Computed values

rev-vdW-DF2 predicts that CH3CHO adsorbed on the Ru (10-15) facet (remark: this method missed its lab check) has a ΔE_ads (negative for stable adsorption) of -1.77 eV and a reaction energy to form it from the gases CH4, H2O and H2 of 0.78 eV. harmonic transition-state theory on r²SCAN+rVV10//rev-vdW-DF2 predicts that the reaction Al(acac)(CH3)2* → Al(CH3)2* + acac* on Rh(211) (acac: acetylacetonate) (remark: the same calculation in rev-vdW-DF2 missed its lab check on barriers; only an estimate, as no saddle converged; the slab's lower magnetic state isn't used) has a log10(k_1/s⁻¹), forward step, T = 200 °C of 4.5, a log10(k_1/s⁻¹), forward step, T = 300 °C of 5.8, a log10(k_1/s⁻¹), forward step, T = 400 °C of 6.7, a base-10 logarithm of the per-site reverse rate constant in s⁻¹ at 300 °C and unit coverages of 4.2 and a log10 of the reactive sticking coefficient at 300 °C of 0.0. HSE06 on r²SCAN+rVV10 geometries gives P21/c Hf0.5Zr0.5O2 with 6.25% of the cations replaced by La and 6.25% by Ta (stress-free, one quasi-random Hf14Zr14La2Ta2O64 cell) (remark: not checked against measurements) a calculated bandgap energy (counting any defect levels) of 5.12 eV. r²SCAN ΔSCF on r²SCAN+rVV10 geometries gives an O atom (in C2H5O; bonded to C, and to Si of the surface) of reacted MeCHO (turned into C2H5O (with H from the slab, on Si)) on silicon (100) surface in the 2×1 reconstruction with one hydrogen atom bonded to each dimer atom (coverage 0.85 per nm²) (remark: other products may be lower) an E_B(O 1s) (adsorbate-free surface E_vac = 0, calibrated to one experimental line) of 536.23 eV.